| Crystal | Space group | Case | Theory | Result |
|---|---|---|---|---|
| ScMn2Al4 | I4/mmm | - | PBEsol | cell volume per atom 14.7 A^3/atom |
| WAl (110) | Fd-3m | 8.8 Å thick | EAM (force field) | specific surface energy 1.52 J/m² |